Q: What does PBEsol on HSE06 geometries give for the Sn-vacancy pair (SnGa–VGa) in cubic GaAs (charge 0, spin 1, about Cs symmetry, nucleus: As with 4 Ga at 2.45 to 2.47 Å, 7.87 Å from the atom with the most spin, mean of 2 alike) (remark: probably depends on the cell's size; the isotropic part lacks core polarization; in a test radical the isotropic part was over 25% off the all-electron value)?
A: The isotropic ⁷⁵As hyperfine coupling a is 4.42 MHz and the axial ⁷⁵As hyperfine coupling b (A∥ = a + 2b) is 7.33 MHz.